Relaxed structures from a DFT study of the reaction N-SiH2(NEt2)* + NH3 + NH3 → N-SiH2(NH2)* + HNEt2 + NH3 (co-reactant's ligand exchange; following N-H* + SiH2(NEt2)2 → N-SiH2(NEt2)* + HNEt2; the grafted Si is bonded to one NH of the surface) on β-Si3N4(0001) with 6.0 NH2 and 6.0 NH per nm²

They can include metastable forms, forms that only their symmetry keeps from distorting, and reference structures, such as a clean host or a free molecule. Many lattices were held, and may come from another functional. Learned potentials proposed many of the starting structures, and made any amorphous part.

A slab (4 C, 62 H, 72 N and 46 Si atoms), relaxed in r2SCAN+rVV10 with the first 60 atoms held:
184
Lattice="13.1581 0 0 -6.5791 11.3953 0 0 0 27.5" pbc="T T F"
H 10.907 0.976 6
H 6.859 1.361 6
H 1.971 1.461 6
H 4.328 4.775 6
H 0.28 5.159 6
H 8.55 5.26 6
H -2.251 8.573 6
H 6.859 8.958 6
H 1.971 9.058 6
H 4.546 1.866 6.36
H -0.657 2.727 6.36
H 9.268 3.005 6.359
H -2.033 5.664 6.36
H 5.922 6.525 6.36
H 2.69 6.803 6.359
H 4.546 9.463 6.36
H -0.657 10.323 6.36
H -3.89 10.602 6.359
N 8.772 0 7.197
Si 10.487 0.212 7.197
Si 7.731 1.378 7.197
Si 1.52 2.207 7.197
N -0.203 2.392 7.197
N 4.609 2.426 7.197
N 8.752 2.779 7.197
N 2.193 3.798 7.197
Si 3.908 4.011 7.197
Si 1.152 5.177 7.197
Si 8.099 6.006 7.197
N -1.97 6.225 7.197
N 6.376 6.19 7.197
N 2.173 6.577 7.197
N -4.386 7.597 7.197
Si -2.672 7.809 7.197
Si 7.731 8.975 7.197
Si 1.52 9.804 7.197
N -0.203 9.989 7.197
N 4.609 10.023 7.197
N -4.406 10.375 7.197
N 4.386 0 8.649
N 10.985 1.02 8.649
N 1.97 1.372 8.649
N 6.782 1.406 8.649
Si 5.059 1.591 8.649
Si -1.152 2.42 8.649
Si 9.251 3.586 8.649
N -2.193 3.798 8.649
N 4.406 4.818 8.649
N 0.203 5.205 8.649
N 8.549 5.171 8.649
Si -1.52 5.39 8.649
Si 5.427 6.218 8.649
Si 2.672 7.384 8.649
N 4.386 7.597 8.649
N -2.173 8.617 8.649
N 1.97 8.969 8.649
N 6.782 9.003 8.649
Si 5.059 9.188 8.649
Si -1.152 10.017 8.649
Si -3.908 11.183 8.649
Si 10.491 0.202 10.101
Si 7.739 1.389 10.102
Si 1.505 2.208 10.101
N -0.219 2.392 10.094
N 4.619 2.413 10.096
N 8.761 2.791 10.095
N 2.193 3.799 10.131
Si 3.914 3.997 10.1
Si 1.159 5.19 10.102
Si 8.086 6.007 10.101
N -1.962 6.211 10.094
N 6.36 6.19 10.094
N 2.182 6.592 10.096
N -4.386 7.597 10.123
Si -2.665 7.797 10.101
Si 7.74 8.986 10.099
Si 1.505 9.803 10.104
N -0.219 9.988 10.094
N 4.615 10.01 10.094
N -4.4 10.39 10.094
N 2.193 11.393 10.132
N 4.386 0.001 11.644
N 10.99 1.003 11.554
N 1.952 1.377 11.555
N 6.799 1.418 11.556
Si 5.081 1.585 11.557
Si -1.164 2.41 11.556
Si 9.244 3.602 11.558
N -2.194 3.799 11.648
N 4.409 4.802 11.554
N 0.215 5.221 11.557
N 8.529 5.173 11.554
Si -1.507 5.387 11.557
Si 5.417 6.205 11.554
Si 2.668 7.402 11.557
N -2.169 8.6 11.553
N 1.948 8.972 11.566
N 6.793 9.016 11.55
Si 5.076 9.186 11.552
Si -1.166 10.004 11.554
Si -3.91 11.2 11.554
N 4.387 7.599 11.653
N -0.156 2.424 12.936
N 4.571 2.452 12.939
N 8.745 2.733 12.942
N 6.421 6.214 12.938
N -2.013 6.254 12.938
N 2.188 6.515 12.943
N -0.165 10.019 12.935
N 4.577 10.059 12.935
N -4.404 10.327 12.937
Si 10.479 0.234 13.02
Si 7.723 1.366 13.025
Si 1.537 2.207 13.018
Si 3.898 4.017 13.012
Si 1.144 5.157 13.018
Si 8.119 6.009 13.017
Si -2.685 7.826 13.019
Si 7.729 8.962 13.006
Si 1.525 9.818 13.026
N 8.768 7.598 13.144
N 8.777 -0.001 13.183
N 2.195 3.797 13.181
H 4.166 1.818 13.629
H 9.494 2.698 13.634
H -0.496 3.103 13.619
H -2.433 5.624 13.623
H 2.973 6.416 13.591
H 6.087 6.903 13.612
H -3.639 10.264 13.613
H -0.518 10.688 13.621
H 4.251 9.422 13.656
H 1.792 7.936 14.317
N 10.916 1.144 14.422
N 6.739 1.274 14.434
N 2.099 1.377 14.426
N 4.342 4.931 14.415
N 0.145 5.097 14.425
N 8.682 5.214 14.44
N -2.283 8.711 14.44
N 6.759 8.899 14.448
H 1.804 0.417 14.545
H 11.898 1.35 14.547
H 5.329 5.121 14.529
H -0.53 5.841 14.548
N 1.956 8.935 14.451
H 6.098 2.028 14.635
H 8.367 4.275 14.639
H -1.304 8.857 14.639
H 6.165 9.703 14.613
H 7.365 8.733 15.249
H 10.503 0.787 15.275
H 7.235 0.947 15.256
H 2.009 1.904 15.285
H 3.918 4.603 15.274
H 0.646 4.906 15.284
H 8.691 5.807 15.262
H -2.812 8.421 15.261
H -0.314 10.21 15.842
H 5.808 7.404 15.935
Si 2.513 9.383 15.992
H 3.864 10.016 16.004
H 2.652 8.096 16.748
H 8.966 1.791 16.801
H 5.712 6.013 16.776
N 1.515 10.55 16.787
N 5.868 7.011 16.875
C 0.067 10.348 16.858
N -4.267 7.85 17.037
H 7.927 7.53 17.175
H -0.398 11.273 17.22
H 0.007 8.23 17.325
H 5.059 7.37 17.375
H -3.664 7.181 17.507
H 7.403 1.703 17.623
H -4.176 8.718 17.558
C 8.462 1.441 17.708
C -0.366 9.175 17.731
H -1.458 9.113 17.773
C 2.075 11.334 17.886
H 3.148 11.12 17.961
H 8.87 1.989 18.562
H 0.009 9.274 18.755
H 1.638 11.018 18.847

A slab (48 H, 70 N and 46 Si atoms), relaxed in r2SCAN+rVV10 with the first 60 atoms held:
164
Lattice="13.1581 0 0 -6.5791 11.3953 0 0 0 27.5" pbc="T T F"
H 10.907 0.976 6
H 6.859 1.361 6
H 1.971 1.461 6
H 4.328 4.775 6
H 0.28 5.159 6
H 8.55 5.26 6
H -2.251 8.573 6
H 6.859 8.958 6
H 1.971 9.058 6
H 4.546 1.866 6.36
H -0.657 2.727 6.36
H 9.269 3.005 6.359
H -2.033 5.664 6.36
H 5.922 6.525 6.36
H 2.689 6.803 6.359
H 4.546 9.463 6.36
H -0.657 10.323 6.36
H -3.89 10.602 6.359
N 8.772 0 7.197
Si 10.487 0.212 7.197
Si 7.731 1.379 7.197
Si 1.52 2.207 7.197
N -0.203 2.392 7.197
N 4.609 2.426 7.197
N 8.752 2.779 7.197
N 2.193 3.798 7.197
Si 3.908 4.011 7.197
Si 1.152 5.177 7.197
Si 8.099 6.006 7.197
N -1.97 6.225 7.197
N 6.376 6.191 7.197
N 2.173 6.577 7.197
N -4.386 7.597 7.197
Si -2.672 7.809 7.197
Si 7.731 8.975 7.197
Si 1.52 9.804 7.197
N -0.203 9.989 7.197
N 4.609 10.023 7.197
N -4.406 10.375 7.197
N 4.386 0 8.649
N 10.985 1.02 8.649
N 1.97 1.372 8.649
N 6.783 1.406 8.649
Si 5.059 1.591 8.649
Si -1.152 2.42 8.649
Si 9.251 3.586 8.649
N -2.193 3.799 8.649
N 4.406 4.818 8.649
N 0.203 5.205 8.649
N 8.549 5.171 8.649
Si -1.52 5.389 8.649
Si 5.427 6.218 8.649
Si 2.672 7.384 8.649
N 4.386 7.597 8.649
N -2.173 8.617 8.649
N 1.97 8.969 8.649
N 6.782 9.003 8.649
Si 5.059 9.188 8.649
Si -1.152 10.017 8.649
Si -3.908 11.183 8.649
Si 10.493 0.201 10.102
Si 7.739 1.39 10.103
Si 1.505 2.208 10.101
N -0.219 2.392 10.093
N 4.62 2.413 10.095
N 8.76 2.792 10.095
N 2.193 3.799 10.131
Si 3.915 3.998 10.101
Si 1.159 5.188 10.101
Si 8.086 6.005 10.102
N -1.962 6.212 10.093
N 6.361 6.19 10.094
N 2.182 6.59 10.092
N -4.385 7.596 10.132
Si -2.664 7.798 10.102
Si 7.739 8.986 10.1
Si 1.505 9.803 10.102
N -0.219 9.988 10.093
N 4.617 10.01 10.094
N -4.399 10.389 10.094
N 2.193 11.393 10.133
N 4.385 0.003 11.644
N 10.99 1.004 11.555
N 1.951 1.376 11.555
N 6.799 1.42 11.558
Si 5.08 1.588 11.558
Si -1.164 2.41 11.554
Si 9.245 3.599 11.559
N -2.194 3.799 11.646
N 4.413 4.8 11.555
N 0.214 5.221 11.554
N 8.529 5.173 11.557
Si -1.507 5.386 11.555
Si 5.418 6.206 11.555
Si 2.669 7.399 11.551
N 4.387 7.596 11.647
N -2.168 8.602 11.555
N 1.947 8.969 11.558
N 6.795 9.014 11.554
Si 5.075 9.183 11.552
Si -1.164 10.009 11.553
Si -3.911 11.2 11.554
N -0.155 2.43 12.933
N 4.568 2.453 12.94
N 8.758 2.72 12.94
N 6.423 6.222 12.937
N -2.02 6.252 12.936
N 2.19 6.508 12.933
N -0.159 10.028 12.931
N 4.563 10.052 12.928
N -4.402 10.322 12.936
Si 10.481 0.232 13.023
Si 7.725 1.36 13.027
Si 1.538 2.208 13.017
Si 3.9 4.022 13.016
Si 1.144 5.154 13.014
Si 8.118 6.007 13.02
Si -2.681 7.826 13.018
Si 7.725 8.962 13.014
Si 1.533 9.813 13.019
N 2.196 3.796 13.181
N -4.388 7.599 13.184
N 2.197 11.39 13.189
H 4.154 1.819 13.625
H 9.513 2.667 13.627
H -0.493 3.111 13.615
H -2.44 5.619 13.618
H 2.975 6.412 13.582
H 6.078 6.894 13.623
H -3.641 10.272 13.616
H -0.499 10.705 13.616
H 4.219 9.427 13.651
H 1.769 7.916 14.269
N 10.928 1.134 14.425
N 6.726 1.282 14.429
N 2.098 1.376 14.424
N 4.336 4.939 14.419
N 0.143 5.098 14.42
N 8.68 5.175 14.424
N -2.239 8.73 14.423
N 1.97 8.907 14.422
N 6.723 8.922 14.435
H 11.913 1.362 14.491
H -0.528 5.845 14.541
H -1.257 8.939 14.55
H 1.792 0.421 14.552
H 6.068 2.032 14.592
H 8.388 4.216 14.556
H 5.32 5.127 14.556
H 6.119 9.727 14.56
H 10.624 0.658 15.269
H 7.203 0.999 15.275
H 2.023 1.908 15.281
H 3.897 4.621 15.275
H 0.639 4.907 15.281
H 8.628 5.704 15.284
H -2.658 8.397 15.281
H 7.268 8.756 15.274
H 4.591 8.949 16.041
Si 2.255 9.345 16.04
N 3.932 9.674 16.304
H 1.564 10.594 16.461
H 1.74 8.221 16.878
H 4.205 10.072 17.193

A slab (48 H, 70 N and 46 Si atoms), relaxed in r2SCAN+rVV10 with the first 60 atoms held:
164
Lattice="13.1581 0 0 -6.5791 11.3953 0 0 0 27.5" pbc="T T F"
H 10.907 0.976 6
H 6.859 1.361 6
H 1.971 1.461 6
H 4.328 4.775 6
H 0.28 5.159 6
H 8.55 5.26 6
H -2.251 8.573 6
H 6.859 8.958 6
H 1.971 9.058 6
H 4.546 1.866 6.36
H -0.657 2.727 6.36
H 9.269 3.005 6.359
H -2.033 5.664 6.36
H 5.922 6.525 6.36
H 2.689 6.803 6.359
H 4.546 9.463 6.36
H -0.657 10.323 6.36
H -3.89 10.602 6.359
N 8.772 0 7.197
Si 10.487 0.212 7.197
Si 7.731 1.379 7.197
Si 1.52 2.207 7.197
N -0.203 2.392 7.197
N 4.609 2.426 7.197
N 8.752 2.779 7.197
N 2.193 3.798 7.197
Si 3.908 4.011 7.197
Si 1.152 5.177 7.197
Si 8.099 6.006 7.197
N -1.97 6.225 7.197
N 6.376 6.191 7.197
N 2.173 6.577 7.197
N -4.386 7.597 7.197
Si -2.672 7.809 7.197
Si 7.731 8.975 7.197
Si 1.52 9.804 7.197
N -0.203 9.989 7.197
N 4.609 10.023 7.197
N -4.406 10.375 7.197
N 4.386 0 8.649
N 10.985 1.02 8.649
N 1.97 1.372 8.649
N 6.783 1.406 8.649
Si 5.059 1.591 8.649
Si -1.152 2.42 8.649
Si 9.251 3.586 8.649
N -2.193 3.799 8.649
N 4.406 4.818 8.649
N 0.203 5.205 8.649
N 8.549 5.171 8.649
Si -1.52 5.389 8.649
Si 5.427 6.218 8.649
Si 2.672 7.384 8.649
N 4.386 7.597 8.649
N -2.173 8.617 8.649
N 1.97 8.969 8.649
N 6.782 9.003 8.649
Si 5.059 9.188 8.649
Si -1.152 10.017 8.649
Si -3.908 11.183 8.649
Si 10.494 0.2 10.103
Si 7.738 1.386 10.102
Si 1.504 2.207 10.102
N -0.221 2.391 10.096
N 4.618 2.413 10.094
N 8.76 2.789 10.092
N 2.192 3.798 10.13
Si 3.914 3.997 10.101
Si 1.16 5.19 10.101
Si 8.086 6.01 10.098
N -1.961 6.212 10.094
N 6.362 6.189 10.092
N 2.182 6.591 10.095
N -4.385 7.598 10.128
Si -2.664 7.798 10.101
Si 7.739 8.988 10.102
Si 1.505 9.802 10.105
N -0.219 9.989 10.093
N 4.619 10.01 10.095
N -4.4 10.39 10.094
N 2.194 11.393 10.135
Si 9.245 3.605 11.546
N 8.537 5.179 11.55
N 4.382 0.002 11.643
N 10.987 1.001 11.56
N 1.946 1.375 11.557
N 6.797 1.418 11.555
Si 5.077 1.586 11.556
Si -1.166 2.406 11.558
N 4.412 4.8 11.554
N 0.217 5.222 11.555
Si -1.504 5.387 11.555
Si 5.419 6.204 11.553
Si 2.672 7.402 11.555
N 4.39 7.596 11.646
N -2.166 8.6 11.554
N 1.947 8.97 11.563
N 6.799 9.013 11.556
Si 5.08 9.183 11.555
Si -1.166 10.009 11.552
Si -3.915 11.198 11.556
N -2.194 3.799 11.651
N -0.16 2.434 12.943
N 4.566 2.45 12.938
N 8.735 2.732 12.924
N 6.425 6.213 12.935
N -2.015 6.253 12.936
N 2.197 6.512 12.94
N -0.161 10.032 12.928
N 4.572 10.055 12.931
N -4.408 10.323 12.938
Si 10.474 0.221 13.029
Si 7.716 1.361 13.026
Si 1.537 2.207 13.02
Si 3.9 4.02 13.015
Si 1.149 5.159 13.014
Si 8.12 6.01 13.011
Si -2.677 7.828 13.018
Si 7.723 8.96 13.025
Si 1.528 9.808 13.03
N 8.77 0.002 13.192
N 2.195 3.796 13.178
N -4.381 7.596 13.178
H 4.152 1.817 13.623
H -0.469 3.157 13.596
H -2.424 5.619 13.623
H 2.988 6.402 13.58
H 6.094 6.906 13.609
H -3.652 10.283 13.624
H -0.514 10.691 13.621
H 9.431 2.818 13.656
H 4.266 9.43 13.674
H 1.895 7.933 14.31
N 6.738 1.307 14.435
N 2.098 1.374 14.424
N 4.333 4.935 14.416
N 0.143 5.095 14.419
N 8.666 5.169 14.427
N -2.231 8.727 14.422
N 1.982 8.94 14.441
N 6.736 8.854 14.43
N 10.985 0.97 14.497
H 11.882 1.441 14.486
H 5.309 5.163 14.546
H -0.511 5.857 14.542
H 1.777 0.424 14.555
H 6.058 2.03 14.616
H 8.247 4.265 14.602
H -1.249 8.924 14.563
H 6.035 9.544 14.658
H 10.31 1.461 15.066
H 7.143 0.91 15.271
H 2.023 1.908 15.281
H 3.9 4.629 15.277
H 0.652 4.914 15.276
H 8.637 5.739 15.264
H -2.674 8.423 15.28
H 7.196 8.513 15.262
H 4.331 10.733 15.867
Si 2.32 9.493 16.022
N 3.98 9.867 16.277
H 1.437 10.666 16.299
H 1.989 8.419 16.996
H 4.356 9.726 17.204

A slab (48 H, 70 N and 46 Si atoms), relaxed in r2SCAN+rVV10 with the first 60 atoms held:
164
Lattice="13.1581 0 0 -6.5791 11.3953 0 0 0 27.5" pbc="T T F"
H 10.907 0.976 6
H 6.859 1.361 6
H 1.971 1.461 6
H 4.328 4.775 6
H 0.28 5.159 6
H 8.55 5.26 6
H -2.251 8.573 6
H 6.859 8.958 6
H 1.971 9.058 6
H 4.546 1.866 6.36
H -0.657 2.727 6.36
H 9.269 3.005 6.359
H -2.033 5.664 6.36
H 5.922 6.525 6.36
H 2.689 6.803 6.359
H 4.546 9.463 6.36
H -0.657 10.323 6.36
H -3.89 10.602 6.359
N 8.772 0 7.197
Si 10.487 0.212 7.197
Si 7.731 1.379 7.197
Si 1.52 2.207 7.197
N -0.203 2.392 7.197
N 4.609 2.426 7.197
N 8.752 2.779 7.197
N 2.193 3.798 7.197
Si 3.908 4.011 7.197
Si 1.152 5.177 7.197
Si 8.099 6.006 7.197
N -1.97 6.225 7.197
N 6.376 6.191 7.197
N 2.173 6.577 7.197
N -4.386 7.597 7.197
Si -2.672 7.809 7.197
Si 7.731 8.975 7.197
Si 1.52 9.804 7.197
N -0.203 9.989 7.197
N 4.609 10.023 7.197
N -4.406 10.375 7.197
N 4.386 0 8.649
N 10.985 1.02 8.649
N 1.97 1.372 8.649
N 6.783 1.406 8.649
Si 5.059 1.591 8.649
Si -1.152 2.42 8.649
Si 9.251 3.586 8.649
N -2.193 3.799 8.649
N 4.406 4.818 8.649
N 0.203 5.205 8.649
N 8.549 5.171 8.649
Si -1.52 5.389 8.649
Si 5.427 6.218 8.649
Si 2.672 7.384 8.649
N 4.386 7.597 8.649
N -2.173 8.617 8.649
N 1.97 8.969 8.649
N 6.782 9.003 8.649
Si 5.059 9.188 8.649
Si -1.152 10.017 8.649
Si -3.908 11.183 8.649
Si 10.494 0.201 10.104
Si 7.738 1.387 10.102
Si 1.504 2.207 10.102
N -0.221 2.391 10.096
N 4.619 2.414 10.095
N 8.76 2.79 10.093
N 2.193 3.798 10.131
Si 3.914 3.998 10.101
Si 1.16 5.189 10.101
Si 8.086 6.008 10.1
N -1.962 6.211 10.094
N 6.361 6.19 10.094
N 2.182 6.591 10.094
N -4.385 7.597 10.13
Si -2.664 7.797 10.101
Si 7.74 8.987 10.1
Si 1.506 9.803 10.105
N -0.218 9.99 10.091
N 4.619 10.01 10.094
N -4.4 10.39 10.093
N 2.194 11.393 10.134
Si 9.245 3.603 11.549
Si -1.165 10.01 11.55
N 4.384 0.004 11.64
N 10.99 0.999 11.563
N 1.946 1.374 11.556
N 6.799 1.42 11.557
Si 5.079 1.588 11.556
Si -1.165 2.405 11.559
N 4.413 4.8 11.555
N 0.216 5.219 11.555
N 8.533 5.177 11.553
Si -1.504 5.385 11.555
Si 5.417 6.205 11.554
Si 2.669 7.402 11.555
N 4.388 7.596 11.647
N -2.165 8.6 11.554
N 1.947 8.971 11.562
N 6.798 9.012 11.554
Si 5.078 9.182 11.552
Si -3.911 11.2 11.553
N 10.964 3.797 11.651
N -0.159 2.431 12.944
N 4.567 2.452 12.939
N 8.742 2.726 12.928
N 6.425 6.221 12.936
N -2.016 6.25 12.935
N 2.191 6.51 12.936
N -0.162 10.033 12.925
N 4.571 10.052 12.928
N -4.397 10.32 12.934
Si 10.475 0.221 13.032
Si 7.719 1.357 13.027
Si 1.537 2.206 13.02
Si 3.9 4.021 13.017
Si 1.148 5.156 13.014
Si 8.119 6.009 13.015
Si -2.674 7.826 13.019
Si 7.731 8.959 13.013
Si 1.527 9.806 13.031
N 2.195 3.795 13.179
N -4.38 7.595 13.181
N 2.193 11.393 13.191
H 4.153 1.818 13.624
H 9.459 2.777 13.644
H -0.469 3.154 13.598
H -2.428 5.617 13.622
H 2.969 6.424 13.593
H 6.084 6.897 13.62
H -3.638 10.274 13.616
H -0.512 10.694 13.619
H 4.257 9.426 13.666
H 1.785 7.936 14.338
N 6.736 1.297 14.434
N 2.102 1.371 14.422
N 4.336 4.933 14.42
N 0.142 5.091 14.419
N 8.668 5.169 14.428
N -2.228 8.726 14.423
N 1.953 8.934 14.448
N 6.735 8.906 14.43
H 1.791 0.417 14.547
N 10.978 0.977 14.495
H 11.86 1.47 14.516
H -0.517 5.849 14.544
H 6.062 2.026 14.612
H 8.28 4.249 14.588
H 5.317 5.137 14.551
H -1.246 8.929 14.555
H 6.116 9.696 14.563
H 10.298 1.358 15.135
H 7.16 0.929 15.274
H 2.022 1.898 15.282
H 3.907 4.612 15.278
H 0.646 4.904 15.277
H 8.626 5.727 15.271
H -2.655 8.405 15.282
H 7.263 8.722 15.275
H 4.428 10.62 15.92
Si 2.376 9.464 16.026
H 4.683 9.029 16.349
H 1.659 10.73 16.334
N 4.025 9.797 16.362
H 1.955 8.382 16.952

A slab (48 H, 70 N and 46 Si atoms), relaxed in r2SCAN+rVV10 with the first 60 atoms held:
164
Lattice="13.1581 0 0 -6.5791 11.3953 0 0 0 27.5" pbc="T T F"
H 10.907 0.976 6
H 6.859 1.361 6
H 1.971 1.461 6
H 4.328 4.775 6
H 0.28 5.159 6
H 8.55 5.26 6
H -2.251 8.573 6
H 6.859 8.958 6
H 1.971 9.058 6
H 4.546 1.866 6.36
H -0.657 2.727 6.36
H 9.268 3.005 6.359
H -2.033 5.664 6.36
H 5.922 6.525 6.36
H 2.69 6.803 6.359
H 4.546 9.463 6.36
H -0.657 10.323 6.36
H -3.89 10.602 6.359
N 8.772 0 7.197
Si 10.487 0.212 7.197
Si 7.731 1.378 7.197
Si 1.52 2.207 7.197
N -0.203 2.392 7.197
N 4.609 2.426 7.197
N 8.752 2.779 7.197
N 2.193 3.798 7.197
Si 3.908 4.011 7.197
Si 1.152 5.177 7.197
Si 8.099 6.006 7.197
N -1.97 6.225 7.197
N 6.376 6.19 7.197
N 2.173 6.577 7.197
N -4.386 7.597 7.197
Si -2.672 7.809 7.197
Si 7.731 8.975 7.197
Si 1.52 9.804 7.197
N -0.203 9.989 7.197
N 4.609 10.023 7.197
N -4.406 10.375 7.197
N 4.386 0 8.649
N 10.985 1.02 8.649
N 1.97 1.372 8.649
N 6.782 1.406 8.649
Si 5.059 1.591 8.649
Si -1.152 2.42 8.649
Si 9.251 3.586 8.649
N -2.193 3.798 8.649
N 4.406 4.818 8.649
N 0.203 5.205 8.649
N 8.549 5.171 8.649
Si -1.52 5.39 8.649
Si 5.427 6.218 8.649
Si 2.672 7.384 8.649
N 4.386 7.597 8.649
N -2.173 8.617 8.649
N 1.97 8.969 8.649
N 6.782 9.003 8.649
Si 5.059 9.188 8.649
Si -1.152 10.017 8.649
Si -3.908 11.183 8.649
Si 10.492 0.201 10.101
Si 7.738 1.389 10.103
Si 1.505 2.208 10.102
N -0.22 2.392 10.094
N 4.618 2.413 10.095
N 8.76 2.791 10.094
N 2.192 3.799 10.132
Si 3.914 3.998 10.101
Si 1.158 5.189 10.102
Si 8.086 6.006 10.102
N -1.962 6.212 10.094
N 6.361 6.191 10.094
N 2.182 6.59 10.094
N -4.386 7.597 10.133
Si -2.665 7.797 10.101
Si 7.739 8.988 10.102
Si 1.505 9.803 10.103
N -0.219 9.988 10.093
N 4.617 10.01 10.095
N -4.399 10.39 10.095
N 2.193 11.393 10.132
N 4.384 0.003 11.644
N 10.989 1.002 11.554
N 1.951 1.376 11.555
N 6.798 1.419 11.555
Si 5.08 1.588 11.557
Si -1.164 2.408 11.556
Si 9.243 3.6 11.557
N 10.963 3.798 11.648
N 4.411 4.802 11.554
N 0.215 5.223 11.556
N 8.531 5.175 11.556
Si -1.507 5.385 11.556
Si 5.418 6.206 11.555
Si 2.67 7.4 11.554
N 4.388 7.598 11.649
N -2.168 8.601 11.555
N 1.945 8.969 11.561
N 6.796 9.017 11.556
Si 5.077 9.186 11.554
Si -1.166 10.009 11.552
Si -3.912 11.2 11.555
N -0.156 2.424 12.935
N 4.569 2.455 12.936
N 8.746 2.727 12.938
N -2.021 6.25 12.937
N 6.422 6.22 12.937
N 2.193 6.511 12.94
N -0.164 10.029 12.933
N 4.562 10.056 12.934
N -4.403 10.323 12.938
Si 10.473 0.234 13.02
Si 7.717 1.366 13.03
Si 1.538 2.209 13.018
Si 3.901 4.021 13.015
Si 1.145 5.156 13.016
Si 8.116 6.007 13.019
Si -2.683 7.824 13.016
Si 7.724 8.962 13.019
Si 1.527 9.817 13.018
N 8.771 -0.001 13.182
N 2.196 3.797 13.18
N -4.387 7.598 13.184
H 4.172 1.821 13.63
H 9.501 2.682 13.625
H -0.497 3.1 13.62
H -2.445 5.616 13.616
H 2.985 6.4 13.58
H 6.082 6.9 13.618
H 4.206 9.417 13.641
H -3.646 10.279 13.621
H -0.501 10.72 13.605
H 1.846 7.922 14.282
N 10.911 1.147 14.416
N 6.733 1.278 14.431
N 2.097 1.377 14.426
N 4.335 4.936 14.417
N 0.144 5.098 14.422
N 8.677 5.175 14.426
N -2.228 8.723 14.424
N 1.971 8.926 14.431
N 6.72 8.896 14.427
H -0.53 5.844 14.54
H -1.24 8.92 14.525
H 1.782 0.425 14.556
H 11.892 1.351 14.55
H 6.083 2.017 14.648
H 8.368 4.221 14.561
H 5.316 5.139 14.555
H 6.084 9.666 14.583
H 7.143 0.832 15.245
H 10.476 0.825 15.272
H 2.021 1.912 15.282
H 3.895 4.627 15.274
H 0.645 4.915 15.282
H 8.616 5.71 15.282
H -2.627 8.367 15.283
H 7.217 8.657 15.276
Si 2.317 9.403 16.024
H 3.597 10.15 16.182
N 1.137 10.512 16.635
H 0.17 10.212 16.662
H 2.441 8.139 16.807
H 1.358 11.011 17.487
